Task: estimate the r2SCAN+rVV10 result for a rearranged form of bare β-Si3N4(0001), after adsorbing 9.3 H per nm² (1.50 nm² cell) (remark: a rebuilt layer, which a real surface needn't reach).
Answer: mean Bader charge before modification of surface Si bonded to 1 H of the added atoms 3.09 e, mean QTAIM (Bader) atomic charge of surface Si in the modified surface, 1 added H attached 3.13 e, mean Si–N back-bond length before modification, for back bonds that stay intact, surface Si bonded to 1 of the added H 1.721 angstrom and average length of the unbroken Si–N back bonds after surface modification, for surface Si atoms with 1 added H attached 1.730 angstrom